{"formula": "clean Si(001)-(2×1) surface", "case": "band of the symmetric Ge-H stretch of GeH3 bonded to Ge (one mode per cell) at the reacting site after the step GeH4(g) → GeH3* + H* (at neighbouring atoms of two dimers in one row (bare Si and bare Ge)), 2.4 nm² cell", "xc": "rev-vdW-DF2", "remark": "the product may have lower forms", "harmonic vibrational frequency [1/cm]": 2043}
{"formula": "β-Si3N4", "sg": "P63/m", "case": "Al on Si's site next to Si on N's site, charge +4, Cs symmetry, local vibrational mode: the highest of 3, mostly of atoms other than the defect's Al, in a phonon gap", "xc": "HSE06 at r2SCAN's lattice", "remark": "its lab check passed, but had no case like this", "harmonic frequency [1/cm]": 813}
{"formula": "bare ruthenium (0001) substrate", "case": "band of the N-H stretch of NH bonded to C and Ru (one mode per cell) at the reacting site after the step aniline → NHPh* + H* (aniline dissociates at a bond to H), 1.0 nm² cell", "xc": "r2SCAN+rVV10", "remark": "such values missed their lab check in r2SCAN+rVV10; the product may have lower forms", "harmonic vibrational frequency [1/cm]": 3392, "anharmonic frequency (Morse estimate) [1/cm]": 3221, "ω_harm (D in place of H) [1/cm]": 2480}
{"formula": "hydroxylated (001) surface of monoclinic HfO2 with 7.6 bridging OH groups per nm²", "case": "band of the O-H stretch of weakly hydrogen-bonded OH bonded to two Hf (2 modes per cell) at the reacting site after the step O-H* + HfCl4 → O-HfCl3* + HCl, 1.1 nm² cell", "xc": "r2SCAN+rVV10", "remark": "such values missed their lab check in r2SCAN+rVV10; the product may have lower forms", "intensity-weighted harmonic frequency ΣI_iω_i/ΣI_i [1/cm]": 3742, "ω_harm (D in place of H) [1/cm]": 2725}
{"formula": "alpha-Al2O3", "sg": "R-3c", "case": "C on O's site next to interstitial H, charge -1, C1 symmetry, local vibrational mode: the highest of 4, mainly a stretch of C-H", "xc": "PBEsol at r2SCAN's lattice", "harmonic frequency [1/cm]": 3084}
{"formula": "α-quartz silicon dioxide", "sg": "P3221", "case": "pair made of C replacing Si and N replacing O, charge 0, C1 symmetry, local vibrational mode: the highest of 4, in a phonon gap", "xc": "HSE06 at r2SCAN's lattice", "remark": "its lab check passed, but had no case like this", "harmonic frequency [1/cm]": 1041}
{"formula": "InGaZnO4 (IGZO)", "sg": "P2/m", "case": "pair made of N replacing O and Si replacing Ga, Ga and Zn ordered in rows, charge +1, C1 symmetry, local vibrational mode: the 2nd highest of 4, shared by the defect's N and Si", "xc": "RPBE at r2SCAN's lattice", "remark": "its lab check passed, but had no case like this", "harmonic frequency [1/cm]": 827}
{"formula": "AlN(10-10), with one NH2 on each top Al and one H on each top N", "case": "band of the Al-N stretch of NH2 bonded to Al (mixed with the motion of the slab's own bonds; the lower in wavenumber of 2 such; 2 modes per cell) at the reacting site before the step N-H* + Hf(NMe2)4 → N-Hf(NMe2)3* + HNMe2, 0.9 nm² cell", "xc": "GGA-PBEsol", "intensity-weighted harmonic frequency ΣI_iω_i/ΣI_i [1/cm]": 694}